HfRuPtAl in I-4m2 was studied in r2SCAN meta-GGA, where its B_0 equals 212 GPa.
Ti2WGa in P4/mmm was studied in r2SCAN meta-GGA, where its B_0 equals 160 GPa.